Simulation summary

r2SCAN+rVV10 gives rutile-type TiO₂ with 1 Lu on the Ti sublattice and 1 F on the O sublattice per 16-formula-unit cell (lowest arrangement found, stress-free, space group Cm) (remark: not checked against measurements; the rutile cell can't hold a distortion that may lower it) an average Ti bond length of 1.953 angstrom, a minimum bond length around Ti of 1.799 angstrom, an effective coordination number of Ti of 5.9, a max. Ti displacement from ideal site of 0.22 angstrom, an average Lu bond length of 2.121 angstrom and a minimum bond length around Lu of 2.106 angstrom.